| Crystal | Space group | Functional | Result |
|---|---|---|---|
| YRuO4 | P21/c | DFT (r2SCAN) | electric field gradient Vzz at Y 7.91 ×10²¹ V/m²; electric field gradient asymmetry η at the yttrium nucleus 0.40; electric field gradient Vzz at Ru 3.28 ×10²¹ V/m²; electric field gradient asymmetry η at the ruthenium nucleus 0.31; abs(CQ) for Ru 36.5 MHz; frequency of the uppermost Ru NQR line 10.7 MHz |
| As2Se2S | R-3m | r2SCAN+rVV10 | single-crystal elastic constant C11 129 GPa; single-crystal elastic constant C12 28.3 GPa; single-crystal elastic constant C13 18.1 GPa; single-crystal elastic constant C33 41.0 GPa; single-crystal elastic constant C44 15.8 GPa; single-crystal elastic constant C14 -7.6 GPa |
| La3Ag4Al2 | C2/m | DFT (r2SCAN) | average volume per atom 24 Å³ per atom |
| LaMg5P4 | P-3m1 | DFT (r2SCAN) | E_f -1.0 eV per atom |
| WPd2Pt3 | P2/m | DFT (r2SCAN) | reflectance (λ = 450 nm) 67 %; reflectance (λ = 550 nm) 68 %; reflectance (λ = 633 nm) 68 %; reflectance (λ = 650 nm) 68 % |
| Ac2AlVO6 | C2/m | r2SCAN+U | average volume per atom 12 Å³ per atom |
| CoNiPd | C2/m | DFT (r2SCAN) | single-crystal elastic constant C11 274 GPa; single-crystal elastic constant C12 146 GPa; single-crystal elastic constant C13 171 GPa; single-crystal elastic constant C22 365 GPa; single-crystal elastic constant C23 107 GPa; single-crystal elastic constant C33 324 GPa |
| KBaHg6 | P-6m2 | DFT (r2SCAN) | ratio of absorption cross-section to particle volume for a small sphere suspended in water at wavelengths of 400 to 700 nm 26 μm²/μm³; ratio of absorption cross-section to particle volume for a small sphere suspended in water at wavelengths of 700 to 1350 nm 10 μm²/μm³ |
| HfZr2Cu | P4/mmm | DFT (r2SCAN) | single-crystal elastic constant C11 186 GPa; single-crystal elastic constant C12 55.7 GPa; single-crystal elastic constant C13 89.1 GPa; single-crystal elastic constant C33 155 GPa; single-crystal elastic constant C44 62.1 GPa; single-crystal elastic constant C66 40.4 GPa |
| TlMnScTe3 | Cmcm | r2SCAN+rVV10 shifted to the HSE06 gap | long-wavelength limit of the optical refractive index n∞ 3.15; high-frequency dielectric constant ε∞ 9.91; refractive index at 589 nm 4.20; Δn (long-wavelength limit) 0.183; birefringence value (Δn) at λ = 589 nm 0.850; direct absorption onset at α = 1 μm⁻¹ 1.90 eV |
| V2RuRh | Amm2 | DFT (r2SCAN) | E_f -0.4 eV per atom |
| SrSiF6 | R-3m | hybrid DFT (HSE06) | calculated electronic band gap 10.1 eV |